1. a-InGaZnO4 (low density, 5.24 g/cc), In atom (neighbours O at 1.98, 2.06 and 2.09 Å; H at 1.90 Å; nearest metal Zn at 3.31 Å; 1.9 Å from the defect) at an O vacancy holding one H (charge 0; as H on metal; the missing O was bonded to 2 In, 1 Ga and 1 Zn; nearest metals Zn at 1.7 Å, Ga at 1.9 Å, In at 2.3 Å, In at 2.6 Å and In at 3.9 Å): HSE06 on r2SCAN geometries (remark: not checked against measurements; a learned potential made the glass; this method's Ga and In couplings were 30 to 70% too small in two measured radicals; the isotropic part lacks core polarization; this form is never the stable one in HSE06) ¹¹⁵In isotropic hyperfine coupling constant 461 MHz, ¹¹⁵In hyperfine coupling tensor principal component (smallest in magnitude) 426 MHz, principal hyperfine parameter A_ii of ¹¹⁵In (second largest in magnitude) 428 MHz, principal value of A(¹¹⁵In) with the largest magnitude 529 MHz
2. amorphous ternary oxide containing indium and zinc in a mole ratio of 2 to 1, In atom (neighbours O at 2.11, 2.13, 2.14, 2.14 and 2.18 Å; nearest metal Zn at 3.14 Å; 4.79 Å from the defect) at an O vacancy holding one H (charge 0; as H on metal; the missing O was bonded to 2 In and 1 Zn; nearest metals In at 2.1 Å, In at 2.2 Å, Zn at 2.8 Å, In at 3.5 Å and Zn at 3.7 Å): r2SCAN (remark: not checked against measurements; a learned potential made the glass; it may ionize in a larger cell; this method's Ga and In couplings were 30 to 70% too small in two measured radicals; the isotropic part lacks core polarization; this form is never the stable one in HSE06) ¹¹⁵In isotropic hyperfine coupling constant 91.5 MHz, ¹¹⁵In hyperfine coupling tensor principal component (smallest in magnitude) 90.8 MHz, principal hyperfine parameter A_ii of ¹¹⁵In (second largest in magnitude) 91.2 MHz, principal value of A(¹¹⁵In) with the largest magnitude 92.6 MHz